First-principles data

otherwise clean (112̄0)-oriented InN surface, reaction NH2* → NH* + H* (decomposition of an adsorbed fragment; the group's H moves to a surface N atom that is three or more bonds from its site, and its N atom bonds to a surface In atom that is two bonds from its site) at two bonded surface atoms (In-NH2 and N-H), 1.40 nm² slab cell by r2SCAN+rVV10 (remark: not checked against measurements) -> energy of the products relative to the reactants 0.77 eV, reaction energy to the product at the most stable site found 0.65 eV
ligand dissociation AlH(acac)* → acac* + AlH* on the (111) facet of Pt, acac: acetylacetonate by RPBE//rev-vdW-DF2 (remark: this method puts whole depositions too far uphill; a pose with a barely broken bond is lower) -> energy change of the surface reaction, each species adsorbed on its own 1.19 eV